Calculated properties

With DFT-LDA, we obtain for a (11-20)-oriented alpha-gallium oxide surface in R-3c (7.5 Å film) a calculated band gap of 1.6 eV. When bulk Ga2O3 (α, corundum, R-3c) is measured, the band gap is 5.1 eV.